Simulation summary

r2SCAN with HSE06's opening gives amorphous SiO$_2$/predominantly crystalline HfO$_2$ with an oxide layer of 50% cerium and 50% scandium (remark: a learned potential made the glass) a computed slab bandgap of 2.770 eV.
r2SCAN with HSE06's opening gives amorphous SiO$_2$/predominantly crystalline HfO$_2$ with an oxide layer of 75% tantalum and 25% molybdenum (remark: a learned potential made the glass) a computed slab bandgap of 3.434 eV.
r2SCAN with HSE06's opening gives amorphous SiO$_2$/predominantly crystalline HfO$_2$ with an oxide layer of 75% holmium and 25% barium (remark: a learned potential made the glass; 4f levels left out) a computed slab bandgap of 4.921 eV.
r2SCAN with HSE06's opening predicts that amorphous SiO$_2$/predominantly crystalline HfO$_2$ with an oxide layer of 75% scandium and 25% niobium (remark: a learned potential made the glass) has a computed slab bandgap of 4.546 eV.
r2SCAN with HSE06's opening predicts that amorphous SiO$_2$/predominantly crystalline HfO$_2$ with an oxide layer of 75% cerium and 25% actinium (remark: a learned potential made the glass) has a computed slab bandgap of 2.593 eV.
r2SCAN with HSE06's opening predicts that amorphous SiO$_2$/largely crystalline HfO$_2$ with an oxide layer of Tm (dose 3.6×10¹⁴ cations/cm²) (remark: a learned potential made the glass; this method failed its lab check; 4f levels left out) has a computed slab bandgap of 5.005 eV.
r2SCAN with HSE06's opening predicts that amorphous SiO$_2$/predominantly crystalline HfO$_2$ with an oxide layer of 50% cerium and 50% lithium (remark: a learned potential made the glass) has a computed slab bandgap of 2.706 eV.
r2SCAN with HSE06's opening predicts that amorphous SiO$_2$/largely crystalline HfO$_2$ with an oxide layer of Sr (dose 3.6×10¹⁴ cations/cm²) (remark: a learned potential made the glass; this method failed its lab check) has a computed slab bandgap of 4.962 eV.